{"formula": "hafnium trihydride", "sg": "Pm-3n", "xc": "r²SCAN", "density [g cm⁻³]": 11.04, "energy above the convex hull of competing phases [meV per atom]": 86, "DOS at EF [per eV per atom]": 0.18}
{"formula": "Na-Mg-Pb compound NaMgPb", "sg": "P-62m", "xc": "r²SCAN", "density [g cm⁻³]": 5.41, "energy above the convex hull of competing phases [meV per atom]": 19, "cohesive energy of the solid [eV per atom]": 2.09, "DOS at EF [per eV per atom]": 0.24}
{"formula": "LiSmP₄O₁₂", "sg": "C2/c", "xc": "r²SCAN", "density [g cm⁻³]": 3.48, "energy above the convex hull of competing phases [meV per atom]": -21}
{"formula": "Th₂Re₂Si₂C", "sg": "C2/m", "xc": "r²SCAN", "density [g cm⁻³]": 11.57, "energy above the convex hull of competing phases [meV per atom]": -78, "cohesive energy of the solid [eV per atom]": 6.93, "DOS at EF [per eV per atom]": 0.27}
{"formula": "sodium rhodium silicide NaRh₂Si₂", "sg": "I4/mmm", "xc": "r²SCAN", "density [g cm⁻³]": 5.87, "cohesive energy of the solid [eV per atom]": 4.97, "DOS at EF [per eV per atom]": 0.397}
{"formula": "Ca-Pd-Be compound CaPd₃Be", "sg": "Pm-3m", "xc": "r²SCAN", "density [g cm⁻³]": 7.58, "cohesive energy of the solid [eV per atom]": 4.23, "DOS at EF [per eV per atom]": 0.159}
{"formula": "RbMoO₃(OH)", "sg": "P1", "xc": "r²SCAN", "density [g cm⁻³]": 3.93, "energy above the convex hull of competing phases [meV per atom]": 62, "cohesive energy of the solid [eV per atom]": 4.79}
{"formula": "LiMnP", "sg": "P4/nmm", "xc": "r²SCAN", "density [g cm⁻³]": 3.14, "energy above the convex hull of competing phases [meV per atom]": -109, "cohesive energy of the solid [eV per atom]": 3.50, "measured": "density = 3.05 g/cm³ (LiMnP type, measured density)"}
{"formula": "VSiB", "sg": "Cmcm", "xc": "r²SCAN", "density [g cm⁻³]": 5.00, "energy above the convex hull of competing phases [meV per atom]": 24, "cohesive energy of the solid [eV per atom]": 5.78, "DOS at EF [per eV per atom]": 0.20}
{"formula": "molybdenum dihydride", "sg": "P6₃mc", "xc": "r²SCAN", "density [g cm⁻³]": 7.82, "energy above the convex hull of competing phases [meV per atom]": 61, "DOS at EF [per eV per atom]": 0.27}
{"formula": "scandium platinum tin telluride Sc₂Pt₂SnTe", "sg": "P-4m2", "xc": "optB86b-vdW", "density [g cm⁻³]": 9.32, "energy above the convex hull of competing phases [meV per atom]": 15}
{"formula": "lithium barium iodide LiBaI₃", "sg": "Pm-3m", "xc": "r²SCAN", "density [g cm⁻³]": 4.82, "energy above the convex hull of competing phases [meV per atom]": 155, "cohesive energy of the solid [eV per atom]": 3.13}
{"formula": "sodium zirconium rhenium hydride NaZrReH₆", "sg": "P6₃mc", "xc": "r²SCAN", "density [g cm⁻³]": 6.58, "energy above the convex hull of competing phases [meV per atom]": 54, "cohesive energy of the solid [eV per atom]": 3.47}
{"formula": "InTiO(PO₄)", "sg": "Pna2₁", "xc": "r2SCAN+rVV10", "density [g cm⁻³]": 4.19, "energy above the convex hull of competing phases [meV per atom]": 38, "cohesive energy of the solid [eV per atom]": 5.72}
{"formula": "In₆Te₄Se₅", "sg": "Cm", "xc": "PBE", "density [g cm⁻³]": 5.30, "energy above the convex hull of competing phases [meV per atom]": 28, "cohesive energy of the solid [eV per atom]": 2.86}
{"formula": "BiPtSe", "sg": "P213", "xc": "r²SCAN", "density [g cm⁻³]": 11.66, "energy above the convex hull of competing phases [meV per atom]": -22, "cohesive energy of the solid [eV per atom]": 3.89, "DOS at EF [per eV per atom]": 0.47}
{"formula": "BaPbBr2Cl2", "sg": "Pc", "xc": "r²SCAN", "density [g cm⁻³]": 5.29, "cohesive energy of the solid [eV per atom]": 3.69}
{"formula": "CuCoO₂ delafossite", "xc": "r2SCAN+U", "density [g cm⁻³]": 6.54, "energy above the convex hull of competing phases [meV per atom]": -11}
{"formula": "behoite (beryllium hydroxide)", "xc": "r2SCAN+rVV10", "density [g cm⁻³]": 1.97, "energy above the convex hull of competing phases [meV per atom]": -3, "cohesive energy of the solid [eV per atom]": 4.70, "measured": "density = 1924 kg/m³ (behoite, β, 298 K), cohesive energy = 517.98 kcal/mol (single crystal, atomization enthalpy at 298.15 K)"}
{"formula": "actinium hafnium nitride Ac₃Hf₂N₆", "sg": "I4/mmm", "xc": "r²SCAN", "density [g cm⁻³]": 9.91, "cohesive energy of the solid [eV per atom]": 6.29, "DOS at EF [per eV per atom]": 0.265}
{"formula": "Zr₃GeO₈", "sg": "P-43m", "xc": "r²SCAN", "density [g cm⁻³]": 6.06, "energy above the convex hull of competing phases [meV per atom]": -3, "cohesive energy of the solid [eV per atom]": 6.91}
{"formula": "CdGa₂Te₂Cl₄", "sg": "P2/m", "xc": "r2SCAN+rVV10", "density [g cm⁻³]": 4.24, "energy above the convex hull of competing phases [meV per atom]": 63, "cohesive energy of the solid [eV per atom]": 2.96}
{"formula": "Rb3Sn2F7", "sg": "Fmm2", "xc": "r²SCAN", "density [g cm⁻³]": 3.86, "energy above the convex hull of competing phases [meV per atom]": 66, "cohesive energy of the solid [eV per atom]": 3.91}
{"formula": "β-TaRu", "xc": "r²SCAN", "density [g cm⁻³]": 14.86, "energy above the convex hull of competing phases [meV per atom]": 99, "cohesive energy of the solid [eV per atom]": 7.42, "DOS at EF [per eV per atom]": 1.00, "measured": "TaRu (L1_0, P4/mmm): density = 14.83 g/cm³"}
{"formula": "Ba₄N₂HCl", "sg": "R-3m", "xc": "r2SCAN+rVV10", "density [g cm⁻³]": 5.02, "energy above the convex hull of competing phases [meV per atom]": 11, "cohesive energy of the solid [eV per atom]": 3.96}
{"formula": "gallium(III) sulfide", "sg": "C2/m", "case": "NM calculation", "xc": "r2SCAN+rVV10", "density [g cm⁻³]": 3.40, "cohesive energy of the solid [eV per atom]": 3.80, "measured": "Ga2S3 (Cc): density = 3.7 g/cm³, cohesive energy = 3.92 eV per atom (heats of formation)"}
{"formula": "titanium technetium silicide Ti₂TcSi₆", "sg": "I4/mmm", "xc": "r²SCAN", "density [g cm⁻³]": 4.95, "energy above the convex hull of competing phases [meV per atom]": 131, "cohesive energy of the solid [eV per atom]": 5.26, "DOS at EF [per eV per atom]": 0.46}
{"formula": "LiNiH3", "sg": "Cmcm", "xc": "r²SCAN", "density [g cm⁻³]": 3.40, "energy above the convex hull of competing phases [meV per atom]": 77, "cohesive energy of the solid [eV per atom]": 2.86, "DOS at EF [per eV per atom]": 0.10}
{"formula": "CaGa2", "sg": "P63/mmc", "xc": "r²SCAN", "density [g cm⁻³]": 4.74, "energy above the convex hull of competing phases [meV per atom]": -36, "cohesive energy of the solid [eV per atom]": 3.19, "DOS at EF [per eV per atom]": 0.09}
{"formula": "lithium magnesium platinum germanide LiMgPtGe", "sg": "F-43m", "xc": "r²SCAN", "density [g cm⁻³]": 8.35, "energy above the convex hull of competing phases [meV per atom]": -9, "cohesive energy of the solid [eV per atom]": 3.86, "DOS at EF [per eV per atom]": 0.28}
{"formula": "gold tin antimonide AuSnSb", "sg": "P6₃/mmc", "xc": "PBEsol", "density [g cm⁻³]": 9.73, "DOS at EF [per eV per atom]": 0.189}
{"formula": "Pb2Cl3F", "sg": "P-4m2", "xc": "r²SCAN", "density [g cm⁻³]": 6.39, "energy above the convex hull of competing phases [meV per atom]": 105}